Compound & System & Method & Remark & Net s spin on the atom (in its PAW sphere) [electrons] & Net p spin on the atom (in its PAW sphere) [electrons] \\
\hline
amorphous phase of InGaZnO$_{4}$ (270 K/ps quench) & O atom (neighbours Ga at 1.87 Å (which has 4 O), In at 2.08 Å (5 O), In at 2.17 Å (4 O), Zn at 2.37 Å (6 O); 3.44 Å from the defect) at an O vacancy (charge +1; the missing O was bonded to 2 In, 1 Ga and 1 Zn; nearest metals In at 1.9 Å, Zn at 2.3 Å, In at 2.8 Å, Ga at 3.3 Å and Ga at 3.4 Å) & HSE06 on r2SCAN geometries & a learned potential made the glass; it may ionize in a larger cell; this form is never the stable one in HSE06 & 0.010 & 0.055 \\